Task: estimate the harmonic transition-state theory on r2SCAN+rVV10//rev-vdW-DF2 result for *AlI<sub>2</sub> → *AlI + *I on the Al/Sc-terminated Al<sub>3</sub>Sc(111) facet (remark: the same calculation in rev-vdW-DF2 missed its lab check on barriers).
Answer: log10(k<sub>1</sub>/s⁻¹), forward step, T = 200 °C 12.0, log10(k<sub>1</sub>/s⁻¹), forward step, T = 300 °C 12.1, log10(k<sub>1</sub>/s⁻¹), forward step, T = 400 °C 12.1 and log10 k<sub>b</sub> (s⁻¹ per site, unit coverages) at 300 °C 9.4

Task: estimate the harmonic transition-state theory on optB88-vdW//rev-vdW-DF2 result for cyclo[CH(O)CHCHCHCH]* + * → cyclo[CCHCH(O)CHCH]* + H* over Ir(211) (remark: the same calculation in rev-vdW-DF2 missed its lab check on barriers).
Answer: log10(k<sub>1</sub>/s⁻¹), forward step, T = 200 °C 3.5, log10(k<sub>1</sub>/s⁻¹), forward step, T = 300 °C 5.2, log10(k<sub>1</sub>/s⁻¹), forward step, T = 400 °C 6.4 and log10 k<sub>b</sub> (s⁻¹ per site, unit coverages) at 300 °C 8.0

Task: estimate the harmonic transition-state theory on r2SCAN+rVV10//rev-vdW-DF2 result for cyclo[CCHCHCHCH]* + * → cyclo[CCCHCHCH]* + H* over Ru(10-11) (remark: the same calculation in rev-vdW-DF2 missed its lab check on barriers).
Answer: log10(k<sub>1</sub>/s⁻¹), forward step, T = 200 °C 7.9, log10(k<sub>1</sub>/s⁻¹), forward step, T = 300 °C 8.9, log10(k<sub>1</sub>/s⁻¹), forward step, T = 400 °C 9.6 and log10 k<sub>b</sub> (s⁻¹ per site, unit coverages) at 300 °C 6.7

Q: What does harmonic transition-state theory on optB88-vdW//rev-vdW-DF2 give for the reaction Hdmap* → dmap* + H* on Ni(111) (Hdmap: 1-dimethylamino-2-propanol, dmap: 1-dimethylamino-2-propoxide) (remark: the same calculation in rev-vdW-DF2 missed its lab check on barriers)?
A: The log10(k<sub>1</sub>/s⁻¹), forward step, T = 200 °C is 6.7, the log10(k<sub>1</sub>/s⁻¹), forward step, T = 300 °C is 7.7, the log10(k<sub>1</sub>/s⁻¹), forward step, T = 400 °C is 8.3, the log10 k<sub>b</sub> (s⁻¹ per site, unit coverages) at 300 °C is 1.1 and the log10 of the probability of reaction per surface impingement from the gas at 300 °C is -0.1.

Task: estimate the harmonic transition-state theory on r2SCAN+rVV10//rev-vdW-DF2 result for the reaction Mo(CH3)F5* + H* → MoF5* + CH4* on Mo(111) (remark: the same calculation in rev-vdW-DF2 missed its lab check on barriers; a much lower path may exist; further bonds break past the saddle).
Answer: lg(k<sub>f</sub>/s⁻¹) at 200 °C, site-normalised, unit coverages -0.4, lg(k<sub>f</sub>/s⁻¹) at 300 °C, site-normalised, unit coverages 1.9, lg(k<sub>f</sub>/s⁻¹) at 400 °C, site-normalised, unit coverages 3.5 and log10 k<sub>b</sub> (s⁻¹ per site, unit coverages) at 300 °C -4.1

Task: estimate the harmonic transition-state theory on r2SCAN+rVV10//rev-vdW-DF2 result for the decomposition step of surface-bound cyclic CH(SiH)CHCHCHCH to cyclic CH(Si)CHCHCHCH plus adsorbed H on Co/Si-terminated CoSi(100) (remark: the same calculation in rev-vdW-DF2 missed its lab check on barriers; the slab's lower magnetic state isn't used).
Answer: log10(k<sub>1</sub>/s⁻¹), forward step, T = 200 °C 9.4, log10(k<sub>1</sub>/s⁻¹), forward step, T = 300 °C 10.1 and log10(k<sub>1</sub>/s⁻¹), forward step, T = 400 °C 10.6

Q: What does harmonic transition-state theory on optB88-vdW//rev-vdW-DF2 give for CH<sub>3</sub>N(CH)CCHN(CH<sub>2</sub>)CH<sub>2</sub>* dissociation to CH<sub>3</sub>N(C)CCHN(CH<sub>2</sub>)CH<sub>2</sub>* + H* on Ni-terminated δ-Ni<sub>2</sub>Si(100) (cell axes ordered b < a < c) (remark: the same calculation in rev-vdW-DF2 missed its lab check on barriers)?
A: The log10(k<sub>1</sub>/s⁻¹), forward step, T = 200 °C is 4.7, the log10(k<sub>1</sub>/s⁻¹), forward step, T = 300 °C is 6.2, the log10(k<sub>1</sub>/s⁻¹), forward step, T = 400 °C is 7.3 and the log10 k<sub>b</sub> (s⁻¹ per site, unit coverages) at 300 °C is 9.8.

Task: estimate the harmonic transition-state theory on r2SCAN+rVV10//rev-vdW-DF2 result for the dissociation of adsorbed SiCl<sub>2</sub>SiCl<sub>3</sub> into adsorbed SiCl<sub>3</sub> and SiCl<sub>2</sub> on Si-terminated hexagonal MoSi<sub>2</sub>(10-11) (remark: the same calculation in rev-vdW-DF2 missed its lab check on barriers).
Answer: log10(k<sub>1</sub>/s⁻¹), forward step, T = 200 °C 8.2, log10(k<sub>1</sub>/s⁻¹), forward step, T = 300 °C 9.0, log10(k<sub>1</sub>/s⁻¹), forward step, T = 400 °C 9.5 and log10 k<sub>b</sub> (s⁻¹ per site, unit coverages) at 300 °C 1.8

Q: What does harmonic transition-state theory on RPBE//rev-vdW-DF2 give for cleavage of iodine from surface-bound SiI<sub>3</sub>CH<sub>3</sub>, with SiI<sub>2</sub>CH<sub>3</sub> and I both staying adsorbed, on TaSi<sub>2</sub>(10-12) terminated by silicon (remark: the reactant is unbound in this method, so this means little)?
A: The log10(k<sub>1</sub>/s⁻¹), forward step, T = 200 °C is 9.5, the log10(k<sub>1</sub>/s⁻¹), forward step, T = 300 °C is 10.0 and the log10(k<sub>1</sub>/s⁻¹), forward step, T = 400 °C is 10.4.

Task: estimate the harmonic transition-state theory on rev-vdW-DF2 result for the elementary step AlH(CH<sub>3</sub>)<sub>2</sub>* + * → AlH(CH<sub>3</sub>)* + CH<sub>3</sub>* on Al-terminated RuAl(100) (remark: this method missed its lab check on barriers; the saddle has no imaginary mode on a rigid slab).
Answer: log10(k<sub>1</sub>/s⁻¹), forward step, T = 200 °C 5.5, log10(k<sub>1</sub>/s⁻¹), forward step, T = 300 °C 6.7, log10(k<sub>1</sub>/s⁻¹), forward step, T = 400 °C 7.5, log10 k<sub>b</sub> (s⁻¹ per site, unit coverages) at 300 °C 9.8 and log10 of the probability of reaction per surface impingement from the gas at 300 °C 0.0

Task: estimate the harmonic transition-state theory on optB88-vdW//rev-vdW-DF2 result for the reaction Al(C2H5)2(Cp)* → Al(C2H5)2* + (Cp)* on Al-terminated θ-CuAl2(001) (remark: the same calculation in rev-vdW-DF2 missed its lab check on barriers).
Answer: log10(k<sub>1</sub>/s⁻¹), forward step, T = 200 °C 11.4, log10(k<sub>1</sub>/s⁻¹), forward step, T = 300 °C 11.8, log10(k<sub>1</sub>/s⁻¹), forward step, T = 400 °C 12.0, log10 k<sub>b</sub> (s⁻¹ per site, unit coverages) at 300 °C 7.0 and log10 of the probability of reaction per surface impingement from the gas at 300 °C 0.0

Q: What does harmonic transition-state theory on RPBE//rev-vdW-DF2 give for WO(CH<sub>3</sub>)F<sub>3</sub>* + H* → WOF<sub>3</sub>* + CH<sub>4</sub>* on W(110)?
A: The lg(k<sub>f</sub>/s⁻¹) at 200 °C, site-normalised, unit coverages is 1.7, the lg(k<sub>f</sub>/s⁻¹) at 300 °C, site-normalised, unit coverages is 3.8, the lg(k<sub>f</sub>/s⁻¹) at 400 °C, site-normalised, unit coverages is 5.3 and the log10 k<sub>b</sub> (s⁻¹ per site, unit coverages) at 300 °C is -6.5.

Task: estimate the harmonic transition-state theory on r2SCAN+rVV10//rev-vdW-DF2 result for the reaction CH3C* → CH2C* + H* on Pt(111) (remark: the same calculation in rev-vdW-DF2 missed its lab check on barriers).
Answer: log10(k<sub>1</sub>/s⁻¹), forward step, T = 200 °C 3.2, log10(k<sub>1</sub>/s⁻¹), forward step, T = 300 °C 4.9, log10(k<sub>1</sub>/s⁻¹), forward step, T = 400 °C 6.1 and log10 k<sub>b</sub> (s⁻¹ per site, unit coverages) at 300 °C 5.7

Q: What does harmonic transition-state theory on r2SCAN+rVV10//rev-vdW-DF2 give for the reaction Al(N(CH3)2)(EtCp)* → Al(EtCp)* + N(CH3)2* on Al/Ir-terminated IrAl(110) (remark: the same calculation in rev-vdW-DF2 missed its lab check on barriers; the barrier may be far too high, as the path may not begin at the reactant's lowest pose)?
A: The log10(k<sub>1</sub>/s⁻¹), forward step, T = 200 °C is -0.7, the log10(k<sub>1</sub>/s⁻¹), forward step, T = 300 °C is 1.7, the log10(k<sub>1</sub>/s⁻¹), forward step, T = 400 °C is 3.4 and the log10 k<sub>b</sub> (s⁻¹ per site, unit coverages) at 300 °C is 5.3.

Q: What does harmonic transition-state theory on rev-vdW-DF2 give for the reaction SiN(C(CH3)(NCH(CH3)2))(CH(CH3)2)* → iPr-amd* + Si* on Co(0001) (iPr-amd: N,N'-diisopropylacetamidinate) (remark: this method missed its lab check on barriers; the barrier may be far too high, as the path may not begin at the reactant's lowest pose)?
A: The log10(k<sub>1</sub>/s⁻¹), forward step, T = 200 °C is 7.2, the log10(k<sub>1</sub>/s⁻¹), forward step, T = 300 °C is 8.1, the log10(k<sub>1</sub>/s⁻¹), forward step, T = 400 °C is 8.7 and the log10 k<sub>b</sub> (s⁻¹ per site, unit coverages) at 300 °C is 8.6.

Task: estimate the harmonic transition-state theory on rev-vdW-DF2 result for the reaction AlCl* → Al* + Cl* on Al/Ni-terminated NiAl(110) precovered with 10.7 O per nm² (cell cross-section 0.94 nm^2) (remark: this method missed its lab check on clean surfaces' barriers; the surface itself rearranges; only an estimate, as no saddle converged).
Answer: log10(k<sub>1</sub>/s⁻¹), forward step, T = 200 °C -1.8, log10(k<sub>1</sub>/s⁻¹), forward step, T = 300 °C 0.7, log10(k<sub>1</sub>/s⁻¹), forward step, T = 400 °C 2.6 and log10 k<sub>b</sub> (s⁻¹ per site, unit coverages) at 300 °C 13.1

Task: estimate the harmonic transition-state theory on rev-vdW-DF2 result for the reaction ZrCl4* + SiH3* → ZrCl3* + SiH3Cl* on Si-terminated ZrSi2(021) (axes c < a < b) (remark: this method missed its lab check on barriers; the saddle has no imaginary mode on a rigid slab).
Answer: lg(k<sub>f</sub>/s⁻¹) at 200 °C, site-normalised, unit coverages 1.7, lg(k<sub>f</sub>/s⁻¹) at 300 °C, site-normalised, unit coverages 3.5, lg(k<sub>f</sub>/s⁻¹) at 400 °C, site-normalised, unit coverages 4.7 and log10 k<sub>b</sub> (s⁻¹ per site, unit coverages) at 300 °C 10.1

Task: estimate the harmonic transition-state theory on rev-vdW-DF2 result for *CH<sub>3</sub>C(CH)O → *CH<sub>3</sub>CCH + *O on the Al/Co-terminated CoAl(110) facet (remark: this method missed its lab check on barriers).
Answer: log10(k<sub>1</sub>/s⁻¹), forward step, T = 200 °C 10.1, log10(k<sub>1</sub>/s⁻¹), forward step, T = 300 °C 10.6, log10(k<sub>1</sub>/s⁻¹), forward step, T = 400 °C 10.9 and log10 k<sub>b</sub> (s⁻¹ per site, unit coverages) at 300 °C 1.1

Task: estimate the harmonic transition-state theory on RPBE//rev-vdW-DF2 result for the reaction Rh(acac)(CO)2* → Rh(CH3C(O)CHC(CH2)O)(CO)2* + H* on Rh(111) precovered with 23.5 B per nm² (1.57 nm² cell, acac: acetylacetonate) (remark: the surface itself rearranges; the layer has a lower arrangement that the search missed; the barrier may be too high, as the path starts above the reactants' lowest state; the search may have missed a lower arrangement of the layer; may be too fast, as any rise to the separated fragments isn't counted).
Answer: log10(k<sub>1</sub>/s⁻¹), forward step, T = 200 °C -11.6, log10(k<sub>1</sub>/s⁻¹), forward step, T = 300 °C -7.5 and log10(k<sub>1</sub>/s⁻¹), forward step, T = 400 °C -4.7

Q: What does harmonic transition-state theory on rev-vdW-DF2 give for the reaction H2* + F* → HF* + H* on Si-terminated C54-TiSi2(111) (remark: this method missed its lab check on barriers; DFT didn't follow the whole path)?
A: The lg(k<sub>f</sub>/s⁻¹) at 200 °C, site-normalised, unit coverages is -2.0, the lg(k<sub>f</sub>/s⁻¹) at 300 °C, site-normalised, unit coverages is -0.1, the lg(k<sub>f</sub>/s⁻¹) at 400 °C, site-normalised, unit coverages is 1.3 and the log10 k<sub>b</sub> (s⁻¹ per site, unit coverages) at 300 °C is 8.8.

Q: What does harmonic transition-state theory on RPBE//rev-vdW-DF2 give for the reaction Cu(dmap)2* → Cu(CH3N(CH3)CH2C(CH3)O)(dmap)* + H* on Cu(111) (dmap: 1-dimethylamino-2-propoxide)?
A: The log10(k<sub>1</sub>/s⁻¹), forward step, T = 200 °C is 4.8, the log10(k<sub>1</sub>/s⁻¹), forward step, T = 300 °C is 6.4, the log10(k<sub>1</sub>/s⁻¹), forward step, T = 400 °C is 7.4, the log10 k<sub>b</sub> (s⁻¹ per site, unit coverages) at 300 °C is 3.4 and the log10 of the probability of reaction per surface impingement from the gas at 300 °C is -12.3.

Task: estimate the harmonic transition-state theory on RPBE//rev-vdW-DF2 result for the reaction TiCl3* → TiCl2* + Cl* on Al-terminated γ-TiAl(110) (remark: may include the slab's own magnetism).
Answer: log10(k<sub>1</sub>/s⁻¹), forward step, T = 200 °C 9.2, log10(k<sub>1</sub>/s⁻¹), forward step, T = 300 °C 9.8, log10(k<sub>1</sub>/s⁻¹), forward step, T = 400 °C 10.3 and log10 k<sub>b</sub> (s⁻¹ per site, unit coverages) at 300 °C 11.5

Q: What does harmonic transition-state theory on optB88-vdW//rev-vdW-DF2 give for the elementary step *CH<sub>2</sub>CCHCC → *CHCCHCC + *H over Sc/Si-terminated ScSi(010) (lattice parameters ordered c < a < b) (remark: the same calculation in rev-vdW-DF2 missed its lab check on barriers)?
A: The log10(k<sub>1</sub>/s⁻¹), forward step, T = 200 °C is 4.1, the log10(k<sub>1</sub>/s⁻¹), forward step, T = 300 °C is 5.7, the log10(k<sub>1</sub>/s⁻¹), forward step, T = 400 °C is 6.9 and the log10 k<sub>b</sub> (s⁻¹ per site, unit coverages) at 300 °C is 5.2.

Q: What does harmonic transition-state theory on rev-vdW-DF2 give for the decomposition of adsorbed cyclo[CH<sub>2</sub>CH<sub>2</sub>CHCHCH] to adsorbed cyclopentadiene and an adsorbed hydrogen atom on the N/Ti-terminated (100) face of TiN (remark: this method missed its lab check on barriers)?
A: The log10(k<sub>1</sub>/s⁻¹), forward step, T = 200 °C is 2.1, the log10(k<sub>1</sub>/s⁻¹), forward step, T = 300 °C is 4.1, the log10(k<sub>1</sub>/s⁻¹), forward step, T = 400 °C is 5.5 and the log10 k<sub>b</sub> (s⁻¹ per site, unit coverages) at 300 °C is 9.8.

Task: estimate the harmonic transition-state theory on RPBE//rev-vdW-DF2 result for the elementary step Ta(C<sub>2</sub>H<sub>5</sub>)Br<sub>4</sub>* + * → TaBr<sub>4</sub>* + C<sub>2</sub>H<sub>5</sub>* on Al-terminated Al<sub>3</sub>Ta(110) (remark: the barrier may be too low, as DFT didn't follow the whole path).
Answer: log10(k<sub>1</sub>/s⁻¹), forward step, T = 200 °C 9.6, log10(k<sub>1</sub>/s⁻¹), forward step, T = 300 °C 10.2, log10(k<sub>1</sub>/s⁻¹), forward step, T = 400 °C 10.6 and log10 k<sub>b</sub> (s⁻¹ per site, unit coverages) at 300 °C -0.5